First-principles data

At the vdW-DF3-opt2 level, rhombohedral TlAc2I2 (space group R-3m, No. 166) shows a ρ_calc of 7.22 g/cm3, an E_hull (compound itself excluded from the hull) of 54 meV atom⁻¹ and a total density of states (TDOS) at EF of 0.50 per eV per atom.